monoclinic Cd₃Cu₂Ga₂HgSe₈ (space group C2) by DFT (r2SCAN) → average bond length from Hg to its 4 closest atoms 2.669 Å, average bond length from Cd to its 4 closest atoms 2.646 Å